Computed values

Aurivillius-phase BaBi₂Nb₂O₉
functional: DD-RSH-CAM
absorption edge at α = 10 μm⁻¹: 5.076 eV
power reflection coefficient at 589 nm: 15.47 %
refractive index n (λ = 589 nm): 2.297
imaginary part of the refractive index at 589 nm: 0.000
refractive index n (λ = 193 nm): 3.348
imaginary part of the refractive index at 193 nm: 1.061

triclinic C₁₂H₁₄MnN₄O₁₄ (P1̄, triclinic), at 1 GPa
functional: r2SCAN+rVV10
lattice parameter a: 7.068 Å
b lattice parameter: 7.660 Å
lattice parameter c: 8.233 Å
mass density: 2.069 g/cc
average distance from each atom to its closest neighbor: 1.163 Å
shortest center-to-vertex distance in the Mn coordination polyhedron: 2.011 Å

orthorhombic Mo1 O8 Ta2 (Cmm2, orthorhombic), +2.4% biaxial strain in the (100) plane
functional: r2SCAN meta-GGA
lattice parameter a: 3.740 Å
b lattice parameter: 21.14 Å
lattice parameter c: 3.989 Å
mass density: 6.168 g/cc
average distance from each atom to its closest neighbor: 1.865 Å
shortest center-to-vertex distance in the O coordination polyhedron: 1.711 Å

rhombohedral CH₆F₆N₃As (R3̄m, rhombohedral)
functional: r2SCAN+D3(BJ)
remark: doubtful
harmonic mean of the directional hole effective masses: 6.283 m₀